ordered In0.2Al0.8As0.6Sb0.4(1 0 0) slab (space group C2), 9.4 Å film by HSE06 hybrid DFT → calculated lowest direct bandgap 1.276 eV
Mo2N3(0 1 0) slab (space group Cm), 12.8 Å film by HISS → calculated lowest direct bandgap 0.548 eV